First-principles data

CuPt-ordered In2AsP [R3m]; DFT (r2SCAN); calculated band gap: 0.46 eV
rhombohedral InPaO3 [R3m], (12-32) facet; r2SCAN+rVV10; surface energy: 0.96 J/m2
trigonal KTh2Te2Se [P-3m1]; DFT (PBEsol); volume: 31.7 Å³/atom
NiPt3Sn4 [P-3m1], (10-10) surface, no spin; DFT (PBEsol); surface energy: 1.14 J/m2